Calculated properties

PBE+D3(BJ) gives an isolated sheet of Ga1 S1 [P6̄m2] (2 ML) a cleavage energy of 0.3 J m-2.
DFT-LDA predicts that an isolated sheet of graphite (C) [P6₃/mmc] (2 ML) has a cleavage energy of 0.1 J m-2.
PBE+D3(BJ) predicts that an isolated sheet of tetragonal CuI (5 ML) has a cleavage energy of 0.4 J m-2.
PET-MAD-S 1.6+D3(BJ) (machine-learned potential) gives an isolated sheet of In1 S1 [P6̄m2] (1L nanosheet) a cleavage energy of 0.3 J m-2.